Computed values

Formula	Symmetry	Method	Formation energy per atom [eV/atom]
Ir4Ge3Sb6Te3	#148	DFT-r2SCAN	-0.4
FeSb2O3CF11	#1	r2SCAN+U+rVV10	-2.2
VReB2	I41md	DFT-r2SCAN	-0.6
NaMo3Tc3Te6Se2	R3	r2SCAN+rVV10	-0.5
Cd3Ag6Sb4Se9S3	#1	DFT-r2SCAN	-0.3
SmNi2Si2	I4/mmm	DFT-PBEsol	-0.9
Nb2Pb2Te	P4/nmm	r2SCAN+rVV10	-0.2
Nb2Ti3CN4	#164	DFT-r2SCAN	-1.6
Ti3O3F6·H2O	Cmm2	r2SCANh	-3.0
FeGeO3F	#38	r2SCAN+U	-2.0
GaCoO3	#12	DFT-r2SCAN	-1.6
Cr2NiO7	#14	r2SCAN+U	-1.5
Au2Zn3	I4/mmm	DFT-r2SCAN	-0.2
MgThSbN	#129	DFT-r2SCAN	-1.3
calcite LuBO3	R-3c	DFT-r2SCAN	-3.3
Zn5O4F2	Amm2	DFT-r2SCAN	-1.8